With DFT-HSE06, we obtain for the AlGa2Ru3(100) surface (Cmmm) (thickness t = 6.3 Å) an E_vac − EF of 4.78 eV.

With r2SCAN+D3(BJ), we obtain for the PdBaGe(001) surface (P213) (thickness t = 6.7 Å) an E_vac − EF of 3.07 eV.

With HISS, we obtain for the (101) surface of Nb2Pt (I4/mcm) (6.0 Å film) an E_vac − EF of 4.37 eV.

Calculations on the Mn6YGe6(10-11) surface (P6/mmm) (thickness t = 11.6 Å) with DFT-r2SCAN yield an E_vac − EF of 4.44 eV.

Calculations on the (001) surface of SrMgZn (P4/nmm) (8.0 Å film) with DFT-HSE06 yield an E_vac − EF of 2.31 eV.

With DFT-r2SCAN, we obtain for the AlPt5Mg4(110) surface (P4/mmm) (thickness t = 8.3 Å) an E_vac − EF of 4.25 eV.

With DFT-r2SCAN, we obtain for the CrMo8W2(100) surface (C2/m) (thickness t = 7.6 Å) an E_vac − EF of 4.25 eV.

Calculations on a slab cut parallel to the (100) plane of AuPtLaSi2 (ca. 11 Å thick, in the ordered crystal's own setting, outermost Au sites occupied by Cu) with DFT-r2SCAN yield an E_vac − EF of 4.00 eV.

Calculations on a 2D form of MoZrTi2Se8 with DFT-r2SCAN yield an E_vac − EF of 5.59 eV.

Calculations on a (100) film of Fe2Co3Ni2 (about 8 Å thick (on the ordered crystal's own axes), with Cu for the outermost Fe) with DFT-PBEsol yield an E_vac − EF of 4.59 eV.

With DFT-PBEsol, we obtain for the Cu6Ni(001) surface (C2/m) (thickness t = 7.5 Å) an E_vac − EF of 4.64 eV.

With r2SCAN+SOC, we obtain for the Nb4B2SnS(11-20) surface (P-6m2) (thickness t = 8.2 Å) an E_vac − EF of 3.98 eV.